DFT-PBEsol gives Si2CGe [Pmn2_1, #31] a maximum distance from Si to its first-shell neighbors of 1.981 Å.

DFT-PBE predicts that Mo3VGe4Si4 [Imm2, #44] (+1.2% biaxial strain in the (001) plane) has a maximum distance from Si to its first-shell neighbors of 2.761 Å and a (001) out-of-plane strain of -0.511 %.

DFT-PBEsol predicts that Ni3Pd2RuSi3 [Amm2, #38] has a maximum distance from Si to its first-shell neighbors of 2.608 Å.

DFT-r2SCAN gives kyanite (Al2SiO5) (-3% uniaxial strain along [001]) a maximum distance from Si to its first-shell neighbors of 1.645 Å and an avg. transverse strain εT of 0.767 %.

DFT-PBE gives Zr2HfCo6Si6 [C2/m, #12] (-1.5% uniaxial strain along [100]) a maximum distance from Si to its first-shell neighbors of 2.332 Å and an avg. transverse strain εT of 0.439 %.

DFT-PBE gives GeSi2N4 [Pm, #6] (+1.6% biaxial strain in the (001) plane) a maximum distance from Si to its first-shell neighbors of 1.805 Å and a (001) out-of-plane strain of -1.209 %.

DFT-PBE gives TaTiSiGe [Pmmm, #47] (-3% biaxial strain in the (010) plane) a maximum distance from Si to its first-shell neighbors of 3.034 Å and a (010) out-of-plane strain of 2.107 %.

DFT-r2SCAN predicts that Ni2Pt2SiGe3 [Pm, #6] (+3% biaxial strain in the (010) plane) has a maximum distance from Si to its first-shell neighbors of 2.893 Å and a (010) out-of-plane strain of -3.433 %.

DFT-PBE gives VTi2WSi4 [Pmm2, #25] a maximum distance from Si to its first-shell neighbors of 3.123 Å.

DFT-r2SCAN gives PtNiSi2 [Pmc21] a maximum distance from Si to its first-shell neighbors of 2.743 Å.

DFT-PBE predicts that HfSi2O6 [C222, #21] (at 12 GPa) has a maximum distance from Si to its first-shell neighbors of 1.603 Å and a dilatation ΔV/V of -12.33 %.

DFT-r2SCAN gives WSiC2 [Cm] (-0.8% biaxial strain in the (001) plane) a maximum distance from Si to its first-shell neighbors of 1.943 Å and a (001) out-of-plane strain of 0.433 %.